First-principles data

Formula, Space group, Theory, Remark, Mixing enthalpy with respect to C2/m Ba₂Ag₂S₂Se and C2/m Sr₂Ag₂S₂Se [meV per atom]
BaSrAg₂S₂Se, Cm, r2SCAN+D3(BJ), doubtful: it includes the strain energy of another functional's geometry, 5.934